Calculated properties

thermal ALD of Co on Co(0001) from CoCp2, then O2, then NH3, doses: 10 Pa for 2 s then 100 Pa for 10 s then 100 Pa for 10 s, with 5 s purges by a mean-field microkinetic model on r2SCAN+rVV10//rev-vdW-DF2 (worse than guessing on published processes) (remark: this model missed its lab check; the model has no sink for the precursor's carbon, so any that stays limits growth; no growth of Co, with solid Co3O4 favoured; that may be false, as this functional puts deposition too far uphill) => net Co growth per cycle (100 °C) 0.00 atoms/nm²
thermal ALD of CoSi2 on Co/Si-terminated CoSi2(110) from Co(EtCp)2, then SiH4, doses: 10 Pa for 2 s then 100 Pa for 10 s, with 5 s purges by a mean-field microkinetic model on RPBE//rev-vdW-DF2 (worse than guessing on published processes) (remark: this model missed its lab check; growth from the precursor alone may be false; the model has no sink for the precursor's carbon, so any that stays limits growth; no growth of CoSi2; that may be false, as this functional puts deposition too far uphill; not yet steady) => net Co growth per cycle (100 °C) 0.00 atoms/nm², net Si growth per cycle (100 °C) 0.0081 atoms/nm²